When RuSi (space group Pm-3m) (constant hydrostatic P = −2 GPa, tension ∥ [100], other σ_ij relaxed, σ and ε referenced to the state under P alone) is calculated with r²SCAN (remark: past the first instability in r2SCAN), the true tensile stress (at 8.8% tensile strain) is 28.0 GPa, the true tensile stress (at 10% tensile strain) is 29.1 GPa, the true tensile stress (at 10.9% tensile strain) is 29.2 GPa, the true tensile stress (at 12.5% tensile strain) is 28.6 GPa and the true tensile stress (at 15% tensile strain) is 27.4 GPa.

When an ordered alloy with Re on 1 of 16 Ru sites in Ru (space group P63/mmc) (neutral Ru15Re cell of symmetry P-6m2, in tension along [0001], other stresses relaxed) is calculated with RPBE, the true tensile stress (at 10.5% tensile strain) is 39.5 GPa, the true tensile stress (at 11.1% tensile strain) is 39.8 GPa, the true tensile stress (at 12.5% tensile strain) is 38.9 GPa and the true tensile stress (at 15% tensile strain) is 36.1 GPa.

When TaAl3 (space group I4/mmm) (TiAl3-type (D022) structure, pulled in tension along [100] under a constant hydrostatic tension of 2 GPa, other stresses allowed to relax, stress and strain zeroed at the hydrostatic state) is calculated with RPBE (remark: past the first instability in r2SCAN), the true tensile stress (at 13.8% tensile strain) is 18.3 GPa, the true tensile stress (at 14.4% tensile strain) is 18.2 GPa and the true tensile stress (at 15% tensile strain) is 17.4 GPa.

We ran RPBE on SiC (space group F-43m) ([210] tensile deformation with full transverse and shear relaxation) and found that its true tensile stress (at 15% tensile strain) is 45.3 GPa, its true tensile stress (at 17.5% tensile strain) is 49.2 GPa, its true tensile stress (at 20% tensile strain) is 52.0 GPa, its true tensile stress (at 22.5% tensile strain) is 53.6 GPa, its true tensile stress (at 25% tensile strain) is 54.4 GPa and its true tensile stress (at 27.5% tensile strain) is 54.7 GPa.

We ran PBEsol on Ti5Si3 (space group P63/mcm) (Mn5Si3-type structure, in tension along [0001], other stresses relaxed) (remark: past the first instability in r2SCAN) and found that its true tensile stress (at 10% tensile strain) is 19.5 GPa, its true tensile stress (at 12.5% tensile strain) is 22.2 GPa, its true tensile stress (at 15% tensile strain) is 24.1 GPa, its true tensile stress (at 17.5% tensile strain) is 25.3 GPa, its true tensile stress (at 20% tensile strain) is 26.0 GPa and its true tensile stress (at 22.5% tensile strain) is 26.1 GPa.

When VN (space group Fm-3m) (in tension along [110], other stresses relaxed) is calculated with PBEsol (remark: in r2SCAN the structure is unstable, or nearly so, even before it's strained), the true tensile stress (at 30% tensile strain) is 57.1 GPa, the true tensile stress (at 32.5% tensile strain) is 58.4 GPa, the true tensile stress (at 35% tensile strain) is 59.1 GPa, the true tensile stress (at 37.5% tensile strain) is 59.3 GPa, the true tensile stress (at 40% tensile strain) is 59.1 GPa and the true tensile stress (at 42.5% tensile strain) is 58.7 GPa.

We ran PBEsol on an ordered alloy formed by replacing 1 out of every 16 Cu atoms with Pb in Cu (space group Fm-3m) (neutral Im-3m Cu15Pb cell, [110] uniaxial tensile loading, all other stresses relaxed to zero) and found that its true tensile stress (at 1% tensile strain) is 1.12 GPa, its true tensile stress (at 2.5% tensile strain) is 2.45 GPa, its true tensile stress (at 5% tensile strain) is 3.65 GPa, its true tensile stress (at 6.2% tensile strain) is 3.82 GPa, its true tensile stress (at 6.8% tensile strain) is 3.84 GPa and its true tensile stress (at 7.5% tensile strain) is 3.82 GPa.

When ZrAl3 (space group I4/mmm) (D0₂₃ type, tensile loading in the [110] direction under uniaxial stress) is calculated with PBEsol, the true tensile stress (at 15% tensile strain) is 17.2 GPa, the true tensile stress (at 17.5% tensile strain) is 17.5 GPa and the true tensile stress (at 20% tensile strain) is 17.1 GPa.

When BP (space group F-43m) (in tension along [110], other stresses relaxed) is calculated with r²SCAN (remark: past the first instability in r2SCAN), the true tensile stress (at 22.5% tensile strain) is 43.4 GPa, the true tensile stress (at 25% tensile strain) is 43.9 GPa, the true tensile stress (at 27.5% tensile strain) is 44.1 GPa, the true tensile stress (at 30% tensile strain) is 43.9 GPa and the true tensile stress (at 32.5% tensile strain) is 43.2 GPa.

We ran r²SCAN on ZrN (space group Fm-3m) (in tension along [111], other stresses relaxed) (remark: past the first instability in r2SCAN) and found that its true tensile stress (at 35% tensile strain) is 89.5 GPa, its true tensile stress (at 37.5% tensile strain) is 92.0 GPa, its true tensile stress (at 40% tensile strain) is 93.3 GPa, its true tensile stress (at 42.5% tensile strain) is 94.1 GPa, its true tensile stress (at 45% tensile strain) is 93.7 GPa and its true tensile stress (at 47.5% tensile strain) is 92.1 GPa.

When NbAl3 (space group I4/mmm) (D0_22, constant P = 4 GPa, tension ∥ [001], other stress components relaxed, stress and strain relative to the hydrostatically compressed cell) is calculated with r²SCAN (remark: past the first instability in r2SCAN), the true tensile stress (at 32.5% tensile strain) is 35.8 GPa.

We ran RPBE on WC (space group P-6m2) (WC-type structure, under a constant hydrostatic pressure of 8 GPa, in tension along [0001], other stresses relaxed, stress and strain counted from the hydrostatic state) and found that its true tensile stress (at 1% tensile strain) is 8.81 GPa, its true tensile stress (at 2.5% tensile strain) is 21.2 GPa, its true tensile stress (at 5% tensile strain) is 39.8 GPa, its true tensile stress (at 7.5% tensile strain) is 55.6 GPa, its true tensile stress (at 10% tensile strain) is 69.2 GPa and its true tensile stress (at 12.5% tensile strain) is 80.8 GPa.

We ran r²SCAN on NbN (space group Fm-3m) ([211] tensile deformation with full transverse and shear relaxation) (remark: in r2SCAN the structure is unstable, or nearly so, even before it's strained) and found that its true tensile stress (at 1% tensile strain) is 2.20 GPa, its true tensile stress (at 2.5% tensile strain) is 5.72 GPa, its true tensile stress (at 5% tensile strain) is 11.5 GPa, its true tensile stress (at 7.5% tensile strain) is 16.0 GPa, its true tensile stress (at 10% tensile strain) is 18.0 GPa and its true tensile stress (at 12.5% tensile strain) is 20.8 GPa.